Simulation summary

product state of O-H* + RuCpEt(CO)2 → O-Ru(C$_{5}$H$_{5}$)(CO)$_{2}$* + C$_{2}$H$_{6}$ on amorphous TiO$_{2}$ with 4.1 OH per nm², reaction Ru(C5H5)(CO)2* + H2 → RuH(CO)2* + CpH, 1.46 nm² cell / r²SCAN+rVV10 (remark: one patch of a glass that a learned potential made) / bond distance of the new Ru-H bond in the final state: 1.64 Å